Task: estimate the DFT (r2SCAN) result for monoclinic MnY2Ge2 (space group C2/m).
Answer: net magnetic moment 0.0 μB per atom

Task: estimate the DFT (r2SCAN) result for orthorhombic Ga3PdV12 (space group Pmmm).
Answer: net magnetic moment 0.0 μB per atom

Q: What does DFT (r2SCAN) give for triclinic Au2Pt2Pd3 (space group P-1)?
A: The net magnetic moment is 0.1 μB per atom.

Task: estimate the r²SCAN+U result for rhombohedral InScMn2O6 (space group R3).
Answer: net magnetic moment 0.8 μB per atom

Q: What does DFT (r2SCAN) give for Y3ZnC (space group Pm-3m)?
A: The net magnetic moment is 0.2 μB per atom.

Task: estimate the DFT (r2SCAN) result for La6CuGa5 (space group Cmmm).
Answer: net magnetic moment 0.0 μB per atom

Task: estimate the DFT (r2SCAN) result for monoclinic CrMn3Na4S8 (space group C2/m).
Answer: net magnetic moment 0.1 μB per atom

Task: estimate the DFT (r2SCAN) result for monoclinic RuAg2SrF8 (space group P2/m).
Answer: net magnetic moment 0.0 μB per atom

Q: What does DFT (r2SCAN) give for LaCoGa (space group Pnma)?
A: The net magnetic moment is 0.0 μB per atom.

Q: What does DFT (r2SCAN) give for monoclinic TaAm2YO6 (space group P2_1/c)?
A: The net magnetic moment is 0.0 μB per atom.

Task: estimate the DFT (r2SCAN) result for VFe4Pd5 (space group P4/mmm).
Answer: net magnetic moment 0.0 μB per atom

Task: estimate the DFT (r2SCAN) result for trigonal CsOsP2O8 (space group P-3).
Answer: net magnetic moment 0.0 μB per atom